Relaxed structures from a DFT study of the reaction HF* → F* + H* on Al/Ir-terminated IrAl(110) precovered with 11.7 F per nm²

They can include metastable forms and reference structures, such as a clean host or a free molecule. Learned potentials proposed many of the starting structures, and made any amorphous part.

A slab (Al32F12Ir32), relaxed in rev-vdW-DF2 with the first 32 atoms held:
76
Lattice="10.4141 0 0 -3.4714 9.8185 0 0 0 22.5" pbc="T T F"
Ir 0.868 1.227 6
Al 3.471 1.227 6
Ir 6.075 1.227 6
Al 8.678 1.227 6
Al 0 3.682 6
Ir 2.603 3.682 6
Al 5.207 3.682 6
Ir 7.81 3.682 6
Ir -0.868 6.136 6
Al 1.736 6.136 6
Ir 4.339 6.136 6
Al 6.943 6.136 6
Al -1.736 8.591 6
Ir 0.868 8.591 6
Al 3.471 8.591 6
Ir 6.075 8.591 6
Al 0 0 8.126
Ir 2.603 0 8.126
Al 5.207 0 8.126
Ir 7.81 0 8.126
Ir -0.868 2.455 8.126
Al 1.736 2.455 8.126
Ir 4.339 2.455 8.126
Al 6.943 2.455 8.126
Al -1.736 4.909 8.126
Ir 0.868 4.909 8.126
Al 3.471 4.909 8.126
Ir 6.075 4.909 8.126
Ir -2.603 7.364 8.126
Al 0 7.364 8.126
Ir 2.603 7.364 8.126
Al 5.207 7.364 8.126
Ir 0.85 1.221 10.211
Al 3.434 1.227 10.219
Ir 6.043 1.247 10.173
Al 0 3.676 10.198
Ir 2.625 3.667 10.19
Ir 7.782 3.677 10.224
Ir -0.823 6.111 10.227
Al 1.765 6.141 10.241
Ir 4.394 6.128 10.204
Al -1.733 8.568 10.202
Ir 0.873 8.59 10.236
Al 3.507 8.591 10.197
Ir 6.102 8.602 10.222
Al 8.681 1.234 10.266
Al 5.195 3.67 10.289
Al 6.969 6.15 10.263
Ir -0.884 9.747 12.131
Ir 4.321 2.306 12.207
Ir -0.774 2.544 12.177
Ir 1.07 4.69 12.17
Ir 6.139 4.939 12.201
Ir -2.419 7.234 12.207
Ir 2.803 7.345 12.186
Ir 4.22 9.816 12.21
Al 6.949 2.401 12.505
Al 0.126 7.243 12.539
Al 1.71 9.772 12.486
Al 6.754 9.784 12.525
Al 3.593 5.012 12.624
F 1.058 0.696 13.571
F 0.926 8.623 13.734
F -1.283 3.954 13.829
F 6.501 8.404 13.818
F 6.722 3.359 13.941
Al 4.751 7.751 13.878
Al -1.747 5.62 14.017
F 5.368 6.092 13.956
F 3.186 2.186 14.132
F -0.005 6.213 14.114
Al 1.983 3.438 14.211
F 3.28 4.681 14.43
F 4.146 8.231 15.346
F 0.952 3.3 15.49
F 7.924 5.95 15.455
